First-principles data

When a C atom (in C4CoO4; bonded to O and Co, and to Co of the surface) of reacted Co2(CO)8 (split into 2 × C4CoO4 (on Co and Si)) on pristine CoSi$_{2}$(111) terminated by a complete Si–Co–Si triple layer (surface coverage 0.91 nm⁻²) is calculated with RPBE ΔSCF on r2SCAN+rVV10 geometries (remark: not checked against measurements; other products may be lower), the core-level C 1s binding-energy shift (relative to C bonded to O and Co in gaseous Co2(CO)8, a mean over 6 such atoms, after adding the adsorbate-free surface's work function) is -2.71 eV.
We ran HSE06 on r2SCAN geometries on an O atom (bonded to 4 In; 3.18 Å from the defect) at an O vacancy with one H 2.6 Å away (charge -1; as H on metal; the missing O was bonded to 2 In and 1 Ga; the metals nearest to the vacant site are In at 1.4 Å, In at 1.9 Å, Ga at 2.2 Å, In at 3.4 Å and In at 3.4 Å) in amorphous indium-gallium oxide (2:1 In:Ga) (remark: such values missed their lab check; a learned potential made the glass; metals trap two of the electrons, and in HSE06 such forms are almost never as stable as charge +1) and found that its ¹⁷O quadrupolar coupling constant C_Q is 1.93 MHz.
When an iron-for-lead substitution in B1 lead monoselenide (using elemental reference phases for the atomic chemical potentials) is calculated with DFT-HSE06 (remark: a hybrid suits this metal reservoir poorly; not checked against measurements), the midgap formation energy is 0.44 eV, the energetically most favorable charge state, Fermi level halfway between VBM and CBM is 0.00 e and the formation energy at the VBM for charge state 0 is 0.44 eV.
When boron interstitial migration in Al$_{3}$Ni$_{2}$ in P$\bar{3}$m1, #164 (B on the Ni site with that Ni atom displaced, fastest direction, in the (001) plane, 1 bar each of B$_{2}$H$_{6}$ and H$_{2}$, dilute limit, no compound formation) is calculated with RPBE + harmonic transition-state theory on rescaled r2SCAN geometries and vibrations (remark: not checked against measurements; the lowest interstitial has a host atom off its site, which may take a high barrier to reach; in the undisturbed crystal it would dissolve less, bind to vacancies more strongly and perhaps move faster; reaching this path from the most stable site may cost more), the log10 permeability in atoms/(m·s) at 100 °C is -3.4 and the log10 permeability in atoms/(m·s) at 400 °C is 10.6.
We ran PBEsol on r2SCAN geometries on Hf in solid solution in tungsten hemicarbide in P$\bar{3}$1m, #162 (element-rich limits at μ$_{i}$ = μ$_{i}$(pure element) or where a vacancy formation energy reaches zero, other compounds neglected) (remark: the same calculation in r2SCAN missed its lab check) and found that its activation energy for W-vacancy-mediated diffusion at equilibrium under W-rich conditions, referenced to the most stable site is 4.97 eV and its equilibrium activation energy for diffusion by the W vacancy mechanism, relative to its most stable site (C-rich limit) is 4.87 eV.
When a C atom (in a molecule with no bond to the surface; bonded to 3 H and N; C-N 1.44 Å; one of 8 alike) of intact adsorbed Ta(NMe2)5 on pristine NiAl (110) facet (surface coverage 1.08 nm⁻²) is calculated with r2SCAN on r2SCAN+rVV10 geometries, the ground-state Bader charge of C is 0.40 e, the Bader charge on core-ionised C, counting the hole's positive charge is -0.76 e, the core-hole-induced increase in the adsorbate's Bader electron count (overestimates CT) is 0.32 and the range of initial-state C 1s core-level shifts among like atoms (max − min) is 0.17 eV.
When COOH on EtCp-precovered Ir(111) (1.9 EtCp/nm²) (slab area 1.61 × 10⁻¹⁴ cm² per cell) is calculated with r2SCAN+rVV10//rev-vdW-DF2 (remark: the same calculation in rev-vdW-DF2 missed its lab check on clean surfaces; the clean surface's cell may differ in width), the weakening of adsorption relative to the clean surface (positive if weaker) is 0.06 eV.
We ran HISS on As on N's site in wurtzite AlN in P63mc (net spin 2 μB at charge +2 and 1 μB at charge +1) (remark: the spin is unsure; such values missed their lab check) and found that its vertical emission energy for radiative electron capture at charge state +2 is 4.92 eV, its Franck-Condon photoionization energy for electron release from charge +1 is 6.42 eV, its vertical transition energy for radiative hole capture, initial charge state +1 is 0.20 eV and its vertical absorption energy for exciting a valence band electron to the defect at charge +2 is 1.70 eV.
We ran DFT-r2SCAN on an O atom (bonded to 1 In and 2 Ga; 3.52 Å from the defect) at interstitial H (charge +1; as a hydroxyl; nearest metals Ga at 2.3 Å, Ga at 2.5 Å, In at 2.8 Å, Ga at 2.8 Å and In at 3.3 Å) in amorphous In-Ga oxide (In:Ga = 1:5) (remark: such values missed their lab check; a learned potential made the glass; includes a lasting rearrangement of the glass) and found that its ¹⁷O quadrupolar coupling constant C_Q is 4.22 MHz and its quadrupolar asymmetry parameter η$_{Q}$ is 0.28.
When the reaction Ni* + Htfac(g) → Ni(tfac)* + H* (on O) (tfac = trifluoroacetylacetonate) at a top Ni atom (originally bonded to 5 O) on bare NiO(100) (1.38 nm² cell) is calculated with ωB97M-V//r2SCAN+rVV10 (remark: not checked against measurements), the reaction energy of ligand uptake is -1.70 eV.
We ran ωB97M-V/SMD//B3LYP-D4 on Si-N bond breaking by F⁻(aq) in SiBN modeled as a SiF$_{3}$-NHBH$_{2}$ cluster (microsolvated by 3 extra waters, 1 mol/L etchant, associative route) (remark: this method missed its lab check; ωB97M-V's Si-N barriers are far below those from measured etch rates) and found that its gas-phase electronic contribution to the activation free energy at 25 °C is 191.3 kJ mol⁻¹, its continuum solvation contribution to ΔG‡ at 25 °C is -117.5 kJ mol⁻¹, its zero-point energy contribution to the Gibbs free energy of activation at 25 °C is -7.6 kJ mol⁻¹, its thermal contribution to the activation enthalpy (excluding zero-point energy) at 25 °C is -8.3 kJ mol⁻¹ and its entropy correction (-TΔS) to the Gibbs activation energy at 25 °C is 18.5 kJ mol⁻¹.
We ran r2SCAN+rVV10 on a bilayer of H-WSeTe (Se-W-Te from the bottom) sliding from AbA BcB to AbA CaC stacking (stacking listed bottom to top, anions in uppercase) and found that its unit-cell parameter frozen at the single-layer value is 3.419 Å.
We ran ωB97M-V//r2SCAN+rVV10 on the reaction In(tfac)2* + F* → In vacancy + InF(tfac)2(g) (tfac = trifluoroacetylacetonate) at a top In atom (originally bonded to 6 F) on (01$\bar{1}$2) facet of InF$_{3}$ (periodic surface cell, 1.17 nm² in area) (remark: not checked against measurements; a state may be metastable) and found that its etch product desorption energy is 3.92 eV.
We ran r2SCAN + one-dimensional multiphonon theory with HSE06 coupling on the complex formed by a vacant indium site and a molybdenum-for-indium substitution in bixbyite indium sesquioxide in Ia$\bar{3}$, #206 (first In site 6-coordinate by O, mean 2.19 Å, second In site 6-coordinate by O, mean 2.19 Å, spin-only moments 0 μB (charge +2) and 1 μB (charge +1), charge +1 in a higher-lying local minimum) (remark: one charge is never the lowest (negative U); the host also self-traps holes; the repulsion is overstated; such values missed their lab check badly, and real capture can be far faster) and found that its hole capture cross-section σ$_{p}$ at 300 K via direct multiphonon emission, defect charge q = +1 before capture is 4e-23 cm².
When the reaction Ti(CH3)2Cp2* → Ti(cyclo[CCHCHCHCH])(CH3)2(Cp)* + H* on Si-terminated C54-TiSi2(111) precovered with 8.8 Si per nm² (slab area 1.82 × 10⁻¹⁴ cm² per cell) is calculated with rev-vdW-DF2 (remark: the search may have missed a lower arrangement of the layer), the breaking C-H bond distance at the TS is 1.15 Å, the ν$_{imag}$ of the transition state (magnitude, slab frozen) is 96 1/cm, the net charge on the adsorbate at the saddle point (Bader partitioning) is -0.09 e and the ΔE$_{ZPE}$‡ for the forward reaction is -0.09 eV.
When the complex formed by a sulfur-for-oxygen substitution and a carbon-for-oxygen substitution in monoclinic hafnium dioxide (charge -1, spin 1/2, on the O site with 4 Hf at a mean 2.20 Å and the O site with 3 Hf at a mean 2.08 Å, about C1 symmetry, nucleus: O with 4 Hf at 2.12 to 2.31 Å, 2.76 Å from the atom with the most spin) is calculated with DFT-HSE06 (remark: this charge is never the stable one), the site-projected net spin of p character (PAW sphere) is 0.009 electrons.
When Hf(CH2)(CH3)Cp2 adsorbed on Si-terminated HfSi(210) (axes b < c < a) is calculated with r2SCAN+rVV10//rev-vdW-DF2 (remark: the same calculation in rev-vdW-DF2 missed its lab check), the formation energy E$_{f}$ with respect to solid hafnium and gaseous CH$_{4}$ and H$_{2}$ is 10.67 eV.
We ran ωB97M-V/C-PCM//B3LYP-D4 on the aqueous cleavage of the Si-C bond of Si(OH)2F-CH2SiH3 (a cluster model of SiC or SiCO) by two HF (3 further explicit waters, etchant at 1 mol/L, its parts already together, associative path) (remark: this method missed its lab check) and found that its G$_{rel}$ of the reactant complex (RC) at 25 °C, with the infinitely separated reactants set to zero is 26.7 kJ mol⁻¹, its relative Gibbs energy of TS1 (Si-F formation, 25 °C, separated reactants taken as zero) is 61.7 kJ mol⁻¹, its relative Gibbs energy of intermediate 1 (adduct, 25 °C, separated reactants = 0) is 39.4 kJ mol⁻¹, its relative Gibbs energy of TS2 at 25 °C (forming Si–F bond, 3 H transfers, separated reactants = 0) is 105.5 kJ mol⁻¹, its relative Gibbs energy of the adduct INT2 (25 °C, separated reactants as zero) is 24.3 kJ mol⁻¹ and its free energy of transition state 3 relative to the isolated reactants, Si-C rupture and H transfer, 25 °C is 143.5 kJ mol⁻¹.
We ran r2SCAN+rVV10 on the band of the Ge-Si stretch of Si bonded to three Cl and Ge (mixed with the symmetric Si-Cl stretch of Cl bonded to Si; skeletal bend at Si bonded to three Cl and Ge; one mode per cell) at the reacting site after the step SiCl2(g) + Cl* → SiCl3* (at a surface Ge atom next to Ge) on chlorine-covered 2×1 silicon (001) surface (computational cell 2.4 nm² in area) (remark: not checked against measurements; the product may have lower forms) and found that its IR band intensity per simulation cell (electric field along the surface normal) is 0.6 km/mol.
We ran HSE06 on r2SCAN geometries on an O atom (neighbours Zn at 1.91 Å (which has 4 O), Zn at 1.96 Å (4 O), In at 2.07 Å (4 O); 4.51 Å from the defect) at an O vacancy holding one H (charge 0; as H on metal; the missing O was bonded to 2 In and 2 Zn; nearest metals In at 2.0 Å, Zn at 2.1 Å, Zn at 2.3 Å, In at 2.6 Å and Zn at 2.7 Å) in amorphous indium-zinc oxide (1:3 In:Zn) (remark: not checked against measurements; a learned potential made the glass; it may ionize in a larger cell; this form is never the stable one in HSE06) and found that its oxygen-17 isotropic hyperfine coupling (HFC) is -55.2 MHz, its principal ¹⁷O hyperfine coupling constant of smallest magnitude is -43.0 MHz, its principal value of A(¹⁷O) with the second-largest magnitude is -43.1 MHz and its ¹⁷O hyperfine tensor eigenvalue of greatest magnitude is -79.4 MHz.
When the complex formed by substitutional sulfur and substitutional bismuth in germanium (total magnetic moment 0 μB for q = +1 and 1 μB for q = 0) is calculated with DD-r2SCAN (remark: it has rearranged away from the named sites; one charge is never the lowest (negative U); the carrier changes its orbital on the way; from an extrapolated curve; such barriers missed their lab check, and real ones can be far lower), the classical electron capture barrier at charge +1 from the configuration coordinate diagram is 0.01 eV, the electron capture barrier from Marcus theory (initial charge state +1) is 0.02 eV, the classical barrier to hole trapping by the defect in charge state 0, from configuration-coordinate curves is 0.07 eV and the E$_{b}$ (Marcus), hole capture, q = 0 is 0.16 eV.
We ran DFT-PBEsol on the band of the rock of CH3 bonded to Mo and Si (the 2nd highest in wavenumber of 3 such; 2 modes per cell) at the reacting site after the step SiHMe3 → SiMe3* + H* on bare molybdenum (110) substrate (computational cell 1.1 nm² in area) (remark: such values missed their lab check in r2SCAN+rVV10; the product may have lower forms) and found that its intensity-weighted mean harmonic frequency is 726 1/cm.
We ran DFT-r2SCAN on the complex formed by a phosphorus-for-carbon substitution and a chlorine-for-carbon substitution in 4H-carborundum in P6$_{3}$mc, #186 (minimum-energy configuration at every charge state) (remark: not checked against measurements) and found that its lowest principal value of the elastic dipole tensor for q = -1, E$_{F}$ = E$_{VBM}$ (positive = expansive) is 35.1 eV, its middle principal elastic dipole moment at charge -1, Fermi level at VBM (sign convention: positive expands the crystal) is 36.7 eV and its largest principal value of the elastic dipole tensor in charge state -1 with the Fermi level at the VBM (positive for lattice expansion) is 43.6 eV.
We ran HISS on an N vacancy near the interface of HfO2 on GaN(0001) (1.5 Å into the GaN from interface 1, the Ga face, (0001), of GaN against HfO2, at a site bonded to 4 Ga) (remark: one site in one model; the defect moves or rebonds away from this site; includes a wider rearrangement of the stack; not converged with the cell's size; the same calculation in HSE06 missed its lab check) and found that its Fermi level position above the GaN VBM where the stable charge state changes between +3 and +1 is 1.97 eV.